Simulation summary

Crystal & Space group & System & Functional & Relative area of the {016} form in the equilibrium morphology [%] \\
\hline
Ta$_8$Nb$_2$Hg$_4$C$_5$ & P-3m1, No. 164 & face: (0 1 6) & r2SCAN meta-GGA & 22 \\